Computed values

SevenNet-0 (machine-learned potential) gives Ta2NbGe2 in P4/mbm a volume of 17 Å³ per atom.
r2SCAN predicts that V2MnOs in P4/mmm has a volume of 13 Å³ per atom.
PBEsol gives KHS in Cc a volume of 31 Å³ per atom.
EAM (force field) gives Pt₃TiNi₂Al₉ in R3 a volume of 17 Å³ per atom.
PBEsol gives IrCoGeO₆ in P3̄1m a volume of 9 Å³ per atom.
vdW-DF2 gives VReMoO₈ in P3m1 a volume of 16 Å³ per atom.
PET-OMAD-S (machine-learned potential) predicts that In2Al3GaP4As2 in C2 has a volume of 23 Å³ per atom.
r2SCAN predicts that Sn₂Ge₃Si in Cm has a volume of 26 Å³ per atom.
r2SCAN+D4 predicts that InGaAsP in P1 has a volume of 25 Å³ per atom.
r2SCAN gives B₅N₄P in I4̄ a volume of 7 Å³ per atom.
SevenNet-0 (machine-learned potential) gives Cd₂Sn₂As₃P in Fmm2 a volume of 28 Å³ per atom.
r2SCAN gives Hf₈B₅C₃ in I4/mmm a volume of 13 Å³ per atom.
r2SCAN+D3(BJ)-ATM+SOC gives K₃H₂F in Immm a volume of 21 Å³ per atom.
MACE-MPA-0 (machine-learned potential) gives CdTiAlGa in Pmm2 a volume of 17 Å³ per atom.
PBEsol gives Ba2CdAsBi in Cmc21 a volume of 35 Å³ per atom.
MACE-MPA-0 (machine-learned potential) gives MgPb₂S₃ in Immm a volume of 24 Å³ per atom.